PBE+D3(BJ) run on NbWS3Se (space group C2/m), +1.5% biaxial strain in (100), no Poisson relaxation finished: E_strain = 5.593 meV/atom, half-trace of the in-plane stress tensor (compression negative) = 3.417 GPa
PET-OMat-S (machine-learned potential) run on Te2V2O9 (space group Fdd2), -1.5% biaxial strain in the (001) plane finished: E_strain = 1.117 meV/atom, half-trace of the in-plane stress tensor (compression negative) = -0.864 GPa